{"formula": "RuAs4", "sg": "P21/c", "case": "+2% biaxial strain in the (100) plane", "xc": "DFT (PBE)", "first-shell As bond distance (max.) [Å]": 2.626, "(100) out-of-plane strain [%]": -1.708}